Calculated properties

Task: estimate the r2SCAN result for SiO₂ in C2/m.
Answer: bulk modulus 100 GPa
As measured, SiO2 (amorphous, silica glass) has a bulk modulus of 37 GPa.

Q: What does r2SCAN give for Cu₅Zn₄Al in R-3m?
A: The bulk modulus is 136 GPa.

Task: estimate the r2SCAN+U result for Bi₂FeGaO₆ in P1.
Answer: bulk modulus 82 GPa

Q: What does r2SCAN+U give for CuBO2 in I-42d?
A: The bulk modulus is 223 GPa.

Q: What does r2SCAN give for Nb19Ge5 in P-3?
A: The bulk modulus is 182 GPa.

Q: What does r2SCAN give for NiBeSi in Pnma?
A: The bulk modulus is 181 GPa.

Task: estimate the r2SCAN result for LaHTe in P-6m2.
Answer: bulk modulus 64 GPa

Task: estimate the r2SCAN+U result for Mg₁₅Ni₁₄O₃₂ in R32.
Answer: bulk modulus 170 GPa

Task: estimate the r2SCAN result for OsGe2 in C2/m.
Answer: bulk modulus 181 GPa

Task: estimate the r2SCAN result for YMgO in Cmce.
Answer: bulk modulus 59 GPa

Q: What does r2SCAN give for KNaSnSi3As6 in P-1?
A: The bulk modulus is 35 GPa.

Task: estimate the r2SCAN+rVV10 result for TaRhGe in F-43m.
Answer: bulk modulus 205 GPa